Simulation summary

1. triclinic As2CuMn2O8 (space group P-1): HSE06 hybrid DFT magnetic moment per atom 0.8 μB per atom
2. rhombohedral FeO6Sn2Zn (space group R3): DFT-LDA magnetic moment per atom 0.4 μB per atom
3. Fe3Si (space group Fm-3m), -2.4% uniaxial strain along [001], other dimensions held: MVS magnetic moment per atom 1.7 μB per atom [experimental value: unstrained Fe3Si (DO3, Fm-3m): saturation moment per atom = 1.2 μB (extrapolated to 0 K)]
4. tetragonal Pd2Ti3Zn (space group P4mm): r2SCAN+D3(BJ) magnetic moment per atom 0.1 μB per atom